An O atom (bonded to 2 Si at 1.61 Å with an angle of 149°; 4.4 Å from the defect's centre; 3.8 Å into the amorphous SiO2 from the interface) at a Si dangling bond (backed by two N and one O) with added O (charge -1; 0.1 Å into the amorphous Si3N4 from the interface) in a stack of SiO2 on Si3N4 was studied in HSE (remark: one small model of the interface; a lower structure may be missing), where its IAO partial charge on O in the ground state equals -0.92 e.
Within r2SCAN+rVV10, AlMe2(OiPr) adsorbed on bare β-Ga2O3(010) (molecularly adsorbed at 0.73 per nm²) (remark: not checked against measurements; counts from the monomer, though the vapour can be largely dimers; the surface is metastable, as it has a lower form; at best metastable, as a reacted form is lower in r2SCAN+rVV10) is found to have an E<sub>slab</sub>+ads − E<sub>slab</sub> − E<sub>ads</sub>,free of -4.34 eV.
Within rev-vdW-DF2, AlH3(N(CH3)3) adsorbed on Ir(111) precovered with 2.5 Me-amd per nm² (1.61 nm² cell, Me-amd: N,N'-dimethylacetamidinate) (remark: this method missed its lab check on clean surfaces; it may split as it lands) is found to have a chemisorption or physisorption energy (negative if bound) of -3.44 eV.
Within r2SCAN+rVV10, an Au adatom on bare TaC(100) is found to have a closest Ta separation at the diffusion saddle point (lowest-barrier hop) of 2.61 angstrom, a height above the topmost atom of the clean surface at the saddle point of the lowest-barrier hop of 2.42 angstrom, a Bader charge at the saddle point of the lowest-barrier hop of -0.53 e and a Hirshfeld spin moment (absolute value) of the diffusing adatom at the top of the lowest hopping barrier of 0.00 μ_B.
Within r2SCAN molecular dynamics, the recoil ejection of Hf from the surface of bare HfN(100) (kick along the outward normal to the Hf atom, which has 5 Hf-N bonds to the surface and lies 0.14 Å below the highest atom, 0.82 nm² cell at 0 K) (remark: not checked against measurements) is found to have a threshold energy for recoil ejection of 10.0 eV and a threshold recoil energy / frozen-atom removal energy of 1.06.
The Ga primary knock-on atom (PKA) in GaInAs<sub>2</sub> (CuAu-ordered zinc-blende lattice, recoiling atom coordinated by 4 As, 144-atom supercell at 0 K, launched along [0.32 -1 -0.62] (23° from the nearest bonded neighbour), 1.0 Å impact parameter on the As atom 2.3 Å ahead, one trajectory, recoil energy 24.8 eV) was studied in HSE06 on r2SCAN geometries (remark: not checked against measurements), where its stored defect energy after relaxation equals 5.92 eV.
Within harmonic transition-state theory on r2SCAN+rVV10//rev-vdW-DF2, CH<sub>3</sub>CH(CH<sub>3</sub>)OH* → CH<sub>3</sub>C(CH<sub>3</sub>)OH* + H* on ethylbenzene-precovered Mo(110) (1.7 molecules/nm²) (1.75 nm² cell, PhEt: ethylbenzene) (remark: the same calculation in rev-vdW-DF2 missed its lab check on clean surfaces' barriers; the search may have missed a lower arrangement of the layer; any barrier to entering the layer is left out; may be too fast, as any rise to the separated fragments isn't counted) is found to have a common logarithm of the reaction probability per surface collision from the gas phase at 300 °C, layer blocking not included of -4.0.
An ordered monolayer of the alkene C8H8 (Si-H* + R-CH=CH2 → Si-CH2CH2R*, R = phenyl) on H-capped Si(110) (every first-layer Si bearing a single H) (4.79 molecules/nm², 2 per cell) was studied in BEEF-vdW on rev-vdW-DF2 geometries (remark: this kind of calculation missed its lab check; such changes were mostly too negative), where its ΔΦ (vacuum level shift, no band bending) equals -0.56 eV.
An O atom (bonded to 1 In and 2 Ga; 2.43 Å from the defect) at interstitial H (charge -1; as a hydroxyl; nearest metals Ga at 2.4 Å, Ga at 2.6 Å, In at 2.7 Å, Ga at 2.9 Å and In at 2.9 Å) in amorphous oxide of In and Ga in the atomic ratio 1:2 was studied in r²SCAN (remark: such values missed their lab check; a learned potential made the glass; metals trap two of the electrons, and in HSE06 such forms are almost never as stable as charge +1; includes a lasting rearrangement of the glass), where its C_Q (e²qQ/h) of ¹⁷O equals 4.28 MHz and its EFG asymmetry parameter η equals 0.47.
the gas-phase abstraction Rh(EtCp)(CO)2 + H → Rh(cyclo[C(CH2CH2)CHCHCHCH])(CO)2 + H2 was studied in ωB97X-D3(BJ), where its net atomic charge of Rh in the first product by Hirshfeld partitioning equals 0.21 e, its d(H–H) of the new bond in the second product equals 0.76 angstrom and its Mayer bond order (MBO) of the H–H bond formed in the second product equals 1.00.
Within HSE06 (partly with r2SCAN force constants) + T-matrix and Boltzmann transport, the point defect Nb<sub>Ge</sub> in diamond-cubic germanium [Fd-3m, no. 227] (uncharged, 1 unpaired e⁻, niobium relaxed to a quasi-interstitial position beside the vacated site, 1E20 defects/cc) (remark: the same calculation in r2SCAN missed its lab check; leaves out scattering by the defect's spin or reorientation; rough, as its electronic state depends on the k-points) is found to have a mean phonon-defect scattering rate at 0.5 THz (mass perturbation only) of 0.00083 ns⁻¹, a mean phonon-defect scattering rate at 1 THz (mass perturbation only) of 0.016 ns⁻¹, a mean phonon-defect scattering rate at 1.5 THz (mass perturbation only) of 0.12 ns⁻¹, a mean phonon-defect scattering rate at 2 THz (mass perturbation only) of 1.1 ns⁻¹, a mean phonon-defect scattering rate at 3 THz (mass perturbation only) of 2.2 ns⁻¹ and a mean phonon-defect scattering rate at 4 THz (mass perturbation only) of 1.0 ns⁻¹.
Within r2SCAN+rVV10, (Y, V)-codoped t-HfO<sub>2</sub> (P42/nmc) with dopants on 3.12% and 3.12% of cation sites, respectively (fully relaxed, single Hf<sub>30</sub>YVO<sub>64</sub> SQS) (remark: the tetragonal cell is distorted, and is tetragonal only on average) is found to have a theoretical density of 10.153 g cm⁻³.